DFT results

Crystal; Case; Method; Remark; ΔE_seg for the most stable segregation site, bulk Au substitutional reference (negative = attractive) [eV]
Tl at the Σ5 symmetric tilt grain boundary on the (310) plane with [001] tilt axis in fcc Au; A = 0.54 nm² per solute; r2SCAN; this method missed its lab check; -0.76